According to harmonic transition-state theory on optB88-vdW//rev-vdW-DF2, the CH3CH + O → CH3C + OH reaction with all species adsorbed on Ru(10-15) (remark: the same calculation in rev-vdW-DF2 missed its lab check on barriers) has a base-10 logarithm of the per-site forward rate constant in s⁻¹ at 200 °C and unit coverages of -2.0, a base-10 logarithm of the per-site forward rate constant in s⁻¹ at 300 °C and unit coverages of 0.6, a base-10 logarithm of the per-site forward rate constant in s⁻¹ at 400 °C and unit coverages of 2.4 and a log10 k_b (s⁻¹ per site, unit coverages) at 300 °C of -0.4.